First-principles data

1. ordered Ga0.25Al0.75P (No. 215), As(i) center, alloy with ordered site occupancies: DD-RSH-CAM (remark: the guest may have taken a host atom's site) distance between As and its nearest neighbor P in the +4 charge state 2.36 Å